Computed values

Compound, Case, Theory, Remark, Initial-state contribution to the Ga 1s binding energy shift from the average over Ga atoms in the defect-free film [eV], Initial-state ΔBE(Ga 1s) vs. the same atom without the defect [eV]
amorphous Ga-Zn oxide (Ga:Zn = 2:1), "Ga atom (bonded to 5 O; to 4 O without the defect; 2.43 Å from the defect) at interstitial H (charge -1; as a hydroxyl; nearest metals Ga at 2.4 Å, Zn at 2.7 Å, Ga at 2.8 Å, Ga at 3.0 Å and Ga at 3.0 Å)", DFT (r2SCAN), "not checked against measurements; a learned potential made the glass; metals trap two of the electrons; without the cell's charged background, about 0.2 eV higher per unit of positive charge; with the core hole its sign may differ", -0.26, -0.42